Simulation summary

Q: What does PBEsol give for Pd<sub>8</sub>Ge (palladium germanide) in I4/mmm, tetragonal?
A: The formation energy per atom is -0.19 eV per atom.

Q: What does r2SCAN give for CsKGe2As2 in P3m1?
A: The mass per unit volume is 4.416 g cm⁻³, the mean NN distance is 2.859 Å, the lattice constant a is 3.949 Å, the lattice parameter c is 13.00 Å and the ⟨d⟩ from the Ge site to its 3 NNs is 2.567 Å.